InGaZnO4 in a low-density amorphous state at 4.75 g/cm³, hydroxyl's O at interstitial H (charge -1; with two electrons trapped on metals); r²SCAN (remark: such values missed their lab check; a learned potential made the glass; some sites may ionize in a larger cell; some sites include a lasting rearrangement of the glass; most sites are probably less stable than at charge +1); average magnitude of C_Q = e²qQ/h for ¹⁷O across 32 sites: 6.07 MHz; smallest magnitude of C_Q = e²qQ/h for ¹⁷O among 32 sites: 4.14 MHz; greatest magnitude of C_Q = e²qQ/h for ¹⁷O among 32 sites: 7.80 MHz; 1σ scatter of absolute ¹⁷O C_Q values over 32 sites: 0.83 MHz; unsigned ¹⁷O QCC (C_Q), avg. of the 4 O(2 In, 1 Zn) sites: 6.36 MHz; unsigned ¹⁷O QCC (C_Q), avg. of the 6 O(1 In, 1 Ga) sites: 6.12 MHz
H-precovered 4H-SiC(000-1) surface with bilayer steps, bare only where the reaction needs open sites, reaction Cl* + H* → HCl(g) (recombinative desorption) at an atom of a step's edge and the lower terrace's nearest (Si-Cl and C-H), surface supercell of 2.62 nm²; rev-vdW-DF2//r2SCAN+rVV10 (remark: not checked against measurements); net reaction energy to the desorbed, separated products: 4.46 eV; ΔE_rxn (adsorbed products, before desorption): 4.06 eV; desorption energy of the gaseous product: 0.40 eV